Calculated properties

We ran HSE on a (10-10)-oriented Al₅GaN₆ surface (P31m) (9.4-Å-thick slab) and found that its calculated smallest direct gap is 4.097 eV.
When a sheet of BiSbTe3 (C2/m) (2 layers) is calculated with PBE+D3(BJ), the calculated smallest direct gap is 0.474 eV.
When a (1 0 0)-oriented KLaHf₂O₆ surface (I-42m) (5.7-Å-thick slab) is calculated with r²SCAN, the calculated smallest direct gap is 4.354 eV.
We ran HSE06@PBE on a (1 1 0)-oriented BPC₂ surface (P222₁) (5.7-Å-thick slab) and found that its calculated smallest direct gap is 0.545 eV.